Formula & Case & Method & Remark & Result \\
\hline
single S atom on free-standing monolayer hexagonal BN with a one-ring nanopore of six missing atoms, rimmed by 6 atoms each with one H & saddle-point configuration for penetration & r2SCAN+rVV10 & bonds of the sheet break open & calculated Γ-point band gap (72-atom sheet supercell) 2.71 eV \\
one N2 molecule on free-standing monolayer 1H-WS2 with two S vacancies, one in each face and as close as they can be & dissociated and chemisorbed & HSE06-D3(BJ) on r2SCAN+rVV10 geometries & one such state, which may not be the lowest & calculated Γ-point band gap (79-atom sheet supercell) 2.11 eV \\